1. Ba2Pt in R-3m: r2SCAN+rVV10, from the optical spectrum conduction-electron plasma energy 2.62 eV
2. Pd5ZnSe in P4/mmm: r2SCAN, from the optical spectrum conduction-electron plasma energy 2.97 eV
3. C15 CaPd2 in Fd-3m: r2SCAN, from the optical spectrum conduction-electron plasma energy 3.81 eV
4. PbNb2CF2 in P-3m1, wavelength: 633, thickness: 10: PBEsol, from the optical spectrum conduction-electron plasma energy 5.76 eV
5. LuCo2Si2 in I4/mmm, wavelength: 633, thickness: 10: PBEsol, from the optical spectrum conduction-electron plasma energy 4.04 eV
6. monoclinic Nb6C5: r2SCAN, from the optical spectrum conduction-electron plasma energy 3.74 eV
7. 211 MAX phase Zr2AlC: r2SCAN, from the optical spectrum conduction-electron plasma energy 3.91 eV
8. HfSiTe in P4/nmm: r2SCAN, from the optical spectrum conduction-electron plasma energy 3.69 eV
9. Pb2MgReO6 in Fm-3m: r2SCAN, from the optical spectrum conduction-electron plasma energy 2.34 eV
10. CsCl-type ScCo: r2SCAN, from the optical spectrum conduction-electron plasma energy 3.50 eV
11. HfTaB4 in Immm, wavelength: 633, thickness: 10: PBEsol, from the optical spectrum conduction-electron plasma energy 7.14 eV
12. L21 Pd2TiIn: r2SCAN, from the optical spectrum conduction-electron plasma energy 3.90 eV
13. Sr3Tl13 in Im-3m, wavelength: 532, thickness: 10: PBEsol, from the optical spectrum conduction-electron plasma energy 4.63 eV
14. V2Pd in Fmmm: r2SCAN, from the optical spectrum conduction-electron plasma energy 5.11 eV
15. Zr2Ni12P7 in P-6: r2SCAN, from the optical spectrum conduction-electron plasma energy 1.62 eV
16. CaTl2Pb in P4/mmm, wavelength: 532, thickness: 10: PBEsol, from the optical spectrum conduction-electron plasma energy 7.35 eV
17. PdCd2 in Pnma, wavelength: 633, thickness: 10: r2SCAN, from the optical spectrum conduction-electron plasma energy 6.70 eV
18. SrPtAs in P63/mmc, wavelength: 633, thickness: 10: PBEsol, from the optical spectrum conduction-electron plasma energy 4.71 eV
19. Lu2TlC in P63/mmc: r2SCAN, from the optical spectrum conduction-electron plasma energy 3.50 eV
20. CaIn2Bi in P4/mmm: r2SCAN+rVV10, from the optical spectrum conduction-electron plasma energy 6.50 eV
21. Ca2Cd3 in P4/mbm, wavelength: 633, thickness: 10: PBE, from the optical spectrum conduction-electron plasma energy 5.15 eV
22. KBa(BH4)2 in R-3m: r2SCAN+rVV10, from the optical spectrum conduction-electron plasma energy 2.77 eV
23. LiMg2Au in F-43m: r2SCAN, from the optical spectrum conduction-electron plasma energy 7.59 eV
24. VWP2 in P63/mmc: r2SCAN, from the optical spectrum conduction-electron plasma energy 3.97 eV
25. Zr4HCl4 in R3m: r2SCAN, from the optical spectrum conduction-electron plasma energy 2.19 eV
26. CaBeGe in P4/nmm: r2SCAN, from the optical spectrum conduction-electron plasma energy 1.98 eV
27. Li6Cu8Al15 in P-3m1: r2SCAN, from the optical spectrum conduction-electron plasma energy 5.17 eV
28. SrPt2Al2 in P4/nmm: r2SCAN+rVV10, from the optical spectrum conduction-electron plasma energy 4.95 eV
29. MgCd5Zn2 in Amm2: r2SCAN, from the optical spectrum conduction-electron plasma energy 6.81 eV
30. BaSb3 in Pm-3m: r2SCAN+rVV10, from the optical spectrum conduction-electron plasma energy 6.57 eV
31. SeI2Br in Imm2, wavelength: 633, thickness: 10: r2SCAN, from the optical spectrum conduction-electron plasma energy 2.74 eV
32. YRh4B in P6/mmm: r2SCAN, from the optical spectrum conduction-electron plasma energy 4.43 eV